Calculated properties

B3PW91 gives K2HfHF5 in No. 38 a calculated energy band gap of 6.89 eV. HSE06+D3(BJ) predicts that C10H6Tl2F4N4 in No. 12 (at 1 GPa) has a lowest optical phonon frequency at Γ (imaginary shown as negative) of 17.42 cm^-1. rVV10 gives C4O2Se4 in No. 14 a calculated smallest direct gap of 2.297 eV. SevenNet-0+D3(BJ) (machine-learned potential) predicts that Ba4Mg4AsP3O2 in No. 38 (-3% biaxial strain in the (010) plane) has a volume per atom of 21.6 Å³/atom.